DFT results

A (101̄0) slab of hexagonal Au-Zn compound AuZn [P6₃/mmc, #194] (10.5 Å film) was studied in PBEsol+D3(BJ), where its vacuum work function equals 4.27 eV.
Within GGA-PBE, a (100) slab of orthorhombic GeC₃ [Imm2, #44] (7.1 Å film) is found to have a vacuum work function of 4.80 eV.
A (001) slab of MoPt2-type VPt₂ (8.4 Å film) was studied in GGA-PBE, where its vacuum work function equals 5.16 eV.
A (110) slab of tetragonal Nb-Co-Al compound NbCo₂Al [P4/mmm, #123] (7.8 Å film) was studied in r²SCAN, where its vacuum work function equals 4.47 eV.
Within LDA, a (101) slab of ThCr2Si2-type BaRu₂As₂ [I4/mmm, #139] (11.8 Å film) is found to have a vacuum work function of 4.47 eV.
Within LDA, P substituting for Se (site 3 of 3) in a sheet of W2MoS3Se3 (11.1% P) (remark: doubtful) is found to have a vacuum work function of 5.65 eV.
In experiments on the (110) surface of Ta (Im-3m), the work function is 4.95 eV (bcc, single crystal, (110) face). A (110) slab of alpha-Ta (4.6 Å film) was studied in GGA-PBEsol, where its vacuum work function equals 4.70 eV.
A free-standing 2D crystal of trigonal TiSSe [P3m1, #156] (2 layers) was studied in GGA-PBEsol (remark: doubtful), where its vacuum work function equals 5.55 eV.
Within GGA-PBEsol, a neutral gallium vacancy in a sheet of gallium selenide GaSe (32-atom cell) (remark: doubtful) is found to have a vacuum work function of 5.54 eV.
Within GGA-PBE, a (110) slab of tetragonal Fe-Pt-Ni compound FePt₂Ni [P4/mmm, #123] (3.8 Å film) is found to have a vacuum work function of 5.20 eV.
A (100) slab of tetragonal platinum palladium silicide PtPdSi [I4̄m2, #119] (6.0 Å film) was studied in GGA-PBEsol, where its vacuum work function equals 4.97 eV.
A (010) slab of monoclinic ordered Hf₀.₅Zr₀.₅Si [P2₁/m, #11] (5.7 Å film) was studied in GGA-PBE, where its vacuum work function equals 3.76 eV.
As measured, S (Fddd) has a work function of 5.4 eV. The (001) surface of S [Pm-3m] (10.2 Å film) was studied in GGA-PBEsol (remark: doubtful: the cells may differ in a second way, such as a distortion that only some of them made, so their differences needn't come from the stated change), where its vacuum work function equals 5.49 eV.
In the lab, TaB2 (P6/mmm) shows a work function of 4.09 eV (298 K). Within LDA+SOC, a (112̄0) slab of hexagonal TaB₂ (9.3 Å film) is found to have a vacuum work function of 5.04 eV.
The (0001) surface of InC [P63/mmc] (7.5 Å film) was studied in WC, where its vacuum work function equals 4.49 eV.
Within LDA, a free-standing 2D crystal of 1T-TiSe₂ (2 layers) is found to have a vacuum work function of 5.64 eV.